Sn₂GeSiO₈ [Cmm2, orthorhombic]; DFT-PBEsol; cell volume per atom: 10.3 Å³/atom
HfSiTe (hafnium silicon telluride) [P4/nmm, tetragonal], +3% [110] uniaxial strain; LDA+SOC (remark: doubtful); electronic density of states near the Fermi level (within about 0.2 eV): 0.124 states/eV per atom
SnSiGe2 [P3m1], -1.5% uniaxial strain along [11-20]; GFN1-xTB (tight binding); strain energy per atom: 1.218 meV per atom; tension-positive uniaxial stress: -1.010 GPa
RbO [P6̄2m, hexagonal]; PET-OMat-S (machine-learned potential); cell volume per atom: 22.1 Å³/atom